Calculated properties

monoclinic AgAu<sub>3</sub>La<sub>6</sub> (P2<sub>1</sub>/m, monoclinic) by DFT (r2SCAN) => V/N 30 A^3/atom
triclinic C<sub>19</sub>H<sub>15</sub>BBrNO<sub>2</sub> (P-1, triclinic) by r²SCAN+SOC => spin splitting of the valence band 0.00 meV, valence-band spin-splitting constant 0.00 eV Å, spin splitting of the conduction band 0.00 meV, spin-splitting parameter α of the conduction band 0.00 eV Å
orthorhombic Ni<sub>5</sub>Pt (Cmmm, orthorhombic) by DFT (r2SCAN) => average interband ε₂ between 800 and 2500 nm 35
KAuAsS3 (C2/m) by DFT (r2SCAN) => r2SCAN gap without SOC 1.24 eV